DFT results

[r²SCAN+rVV10] vacancy-ordered double perovskite PtCs2Br6 (space group Fm-3m): density = 5.26 g/cm³, energy above competing phases = -143 meV/atom, cohesive energy = 3.08 eV/atom
[vdW-DF-cx] Tl4OF2 (space group I-42m): calculated band gap = 1.1 eV